DFT results

| formula | symmetry | method | result |
|---|---|---|---|
| Be1 Br6 Rb4 | #8 | r2SCAN+rVV10 shifted to the HSE06 gap | refractive index for 589 nm light polarised at an angle of 25° to the a-axis 1.68; index of refraction along b at a wavelength of 589 nm 1.68; index of refraction at 589 nm for light polarized 56° from the c-axis 1.69 |
| As3 Na5 Si1 | #14 | r2SCAN shifted to the HSE06 gap | index of refraction along b at a wavelength of 589 nm 3.33; refractive index for 589 nm light polarised at an angle of 26° to the a-axis 3.41; index of refraction at 589 nm for light polarized 57° from the c-axis 3.45 |
| Hg3(AsO4)2 (mercury(II) orthoarsenate) | #14 | r2SCAN shifted to the HSE06 gap | refractive index for 589 nm light polarised at an angle of 21° to the a-axis 2.00; index of refraction along b at a wavelength of 589 nm 2.05; index of refraction at 589 nm for light polarized 11° from the c-axis 2.07 |
| Cs3 Nd2 Sc1 Te6 | #12 | r2SCAN+rVV10 shifted to the HSE06 gap | refractive index at 589 nm normal to the ab plane 2.70; index of refraction along b at a wavelength of 589 nm 3.03; n_a(589 nm) 3.04 |
| Mn2F7 | C2/c | r2SCAN+U+rVV10 shifted to the HSE06 gap | index of refraction at 589 nm for light polarized 39° from the c-axis 0.01; refractive index for 589 nm light polarised at an angle of 40° to the a-axis 1.81; index of refraction at 30° to the b-axis for a wavelength of 589 nm 1.83 |
| Ac1 Bi2 K1 Li2 | #164 | r2SCAN shifted to the HSE06 gap with spin–orbit coupling | n_⊥c (λ = 589 nm) 3.21; real part of the refractive index for E ∥ c at 589 nm 3.20 |
| Ag1 Ge1 La1 Te3 | #11 | r2SCAN+rVV10 shifted to the HSE06 gap | index of refraction at 589 nm for light polarized 27° from the c-axis 4.44; index of refraction along b at a wavelength of 589 nm 5.01; refractive index for 589 nm light polarised at an angle of 14° to the a-axis 4.99 |
| Cd4 F6 S1 | #137 | r2SCAN shifted to the HSE06 gap | n_⊥c (λ = 589 nm) 1.81; real part of the refractive index for E ∥ c at 589 nm 1.79 |
| Cu2 La1 O2 Pu1 Te2 | #99 | r2SCAN shifted to the HSE06 gap | n_⊥c (λ = 589 nm) 2.95; real part of the refractive index for E ∥ c at 589 nm 3.01 |
| B1 Ba4 Mn3 O10 | #38 | r2SCAN+U shifted to the HSE06 gap | n_a(589 nm) 2.19; index of refraction along b at a wavelength of 589 nm 2.13; real part of the refractive index for E ∥ c at 589 nm 2.15 |
| F2 Ge1 O1 Sn1 | #12 | r2SCAN+rVV10 shifted to the HSE06 gap | refractive index for 589 nm light polarised at an angle of 22° to the a-axis 1.99; index of refraction along b at a wavelength of 589 nm 2.06; index of refraction at 589 nm for light polarized 32° from the c-axis 2.17 |
| Al2 Mg1 Te4 | #166 | r2SCAN+rVV10 shifted to the HSE06 gap | n_⊥c (λ = 589 nm) 2.82; real part of the refractive index for E ∥ c at 589 nm 3.06 |
| K3 O6 Rb1 Te2 | #147 | r2SCAN shifted to the HSE06 gap | n_⊥c (λ = 589 nm) 1.77; real part of the refractive index for E ∥ c at 589 nm 1.67 |
| Cd1 O14 P4 V2 | #2 | r2SCAN+U shifted to the HSE06 gap | index of refraction at 589 nm for light polarized 48° from the c-axis 1.71; index of refraction at 48° to the b-axis for a wavelength of 589 nm 1.75; index of refraction at 589 nm for light polarized 44° from the c-axis 1.80 |
| C4H9FNO3P | P212121 | r2SCAN+rVV10 shifted to the HSE06 gap | n_a(589 nm) 1.60; index of refraction along b at a wavelength of 589 nm 1.60; real part of the refractive index for E ∥ c at 589 nm 1.59 |
| Ag2BiScSe4 | P2/m | r2SCAN shifted to the HSE06 gap | refractive index for 589 nm light polarised at an angle of 9° to the a-axis 4.35; index of refraction along b at a wavelength of 589 nm 5.07; n (λ = 589 nm, E nearly ⊥ ab) 5.65 |
| Sr5InS6 | C2/m | r2SCAN+rVV10 shifted to the HSE06 gap | index of refraction at 589 nm for light polarized 38° from the c-axis 2.40; refractive index for 589 nm light polarised at an angle of 19° to the a-axis 2.43; index of refraction along b at a wavelength of 589 nm 2.47 |
| C2H12N2O7P2 | #2 | r2SCAN+rVV10 shifted to the HSE06 gap | refractive index for 589 nm light polarised at an angle of 34° to the a-axis 1.54; index of refraction at 31° to the b-axis for a wavelength of 589 nm 1.54; index of refraction at 589 nm for light polarized 28° from the c-axis 1.57 |
| CsMgAs | P4/nmm | r2SCAN+rVV10 shifted to the HSE06 gap | n_⊥c (λ = 589 nm) 2.93; real part of the refractive index for E ∥ c at 589 nm 2.80 |
| C11H10CuN4O5 | P-1 | r2SCAN+rVV10 shifted to the HSE06 gap | index of refraction at 589 nm for light polarized 63° from the c-axis 1.50; refractive index for 589 nm light polarised at an angle of 31° to the a-axis 1.91; index of refraction at 589 nm for light polarized 28° from the c-axis 1.98 |
| Hg3VTe2F6 | C2/m | r2SCAN+U shifted to the HSE06 gap | refractive index for 589 nm light polarised at an angle of 35° to the a-axis 2.12; index of refraction along b at a wavelength of 589 nm 2.26; index of refraction at 589 nm for light polarized 46° from the c-axis 2.38 |
| Cs2 O7 Pb1 V2 | #166 | r2SCAN shifted to the HSE06 gap | n_⊥c (λ = 589 nm) 1.96; real part of the refractive index for E ∥ c at 589 nm 1.85 |
| K6 O1 Po2 | #164 | r2SCAN+rVV10 shifted to the HSE06 gap | n_⊥c (λ = 589 nm) 2.30; real part of the refractive index for E ∥ c at 589 nm 2.26 |
| Al2GeBr8 | C2/m | r2SCAN+rVV10 shifted to the HSE06 gap | index of refraction along b at a wavelength of 589 nm 1.94; index of refraction at 589 nm for light polarized 31° from the c-axis 2.03; refractive index for 589 nm light polarised at an angle of 27° to the a-axis 2.05 |